First-principles data

Q: What does r2SCAN meta-GGA give for the (101) Ba$_5$Mg$_4$In$_4$ surface (C2/m) (thickness t = 14.1 Å)?
A: The calculated band gap is 0.00 eV.

Q: What does DFT (PBEsol) give for MgY$_2$Se$_3$ (I4/mmm)?
A: The calculated band gap is 0.00 eV.

Q: What does PBEsol+DMFT give for MoAl$_4$ (I4/m)?
A: The calculated band gap is 0.00 eV.

Task: estimate the r²SCAN+rVV10 result for NaLiMnI$_3$Br (P1).
Answer: calculated band gap 3.22 eV

Q: What does DD-RSH-CAM give for Au$_4$In$_4$Te$_7$Se (Cm)?
A: The calculated band gap is 1.91 eV.

Q: What does HSE12s give for the (100) surface of LiCaBi (Pnma) (7.7 Å film)?
A: The calculated band gap is 0.94 eV.

Task: estimate the HSE06 hybrid DFT result for the (010) La$_3$Ni$_2$Ge$_2$ surface (Immm) (thickness t = 8.6 Å).
Answer: calculated band gap 0.00 eV

Q: What does HSE06 hybrid DFT give for the (110) surface of Mn2NiAl3 (P4/mmm) (7.8 Å film)?
A: The calculated band gap is 0.00 eV.

Task: estimate the HSE06 hybrid DFT result for Fe$_{12}$CoNi$_3$ (Pm$\bar{3}$m).
Answer: calculated band gap 0.00 eV

Task: estimate the HSE06 hybrid DFT result for the (110) SrScCuSeTe$_2$ surface (Cmcm) (thickness t = 4.0 Å).
Answer: calculated band gap 1.77 eV

Q: What does DFT (PBEsol) give for the (001) surface of In2AlSb3 (Pmmn) (10.5 Å film)?
A: The calculated band gap is 0.00 eV.

Q: What does DFT-LDA give for a nanosheet of orange HgI$_2$ (I4$_1$/amd) (1 layer thick)?
A: The calculated band gap is 2.00 eV.
Experiment gives bulk HgI2 (tetragonal, P42/nmc) a band gap of 2.13 eV (300 K, direct).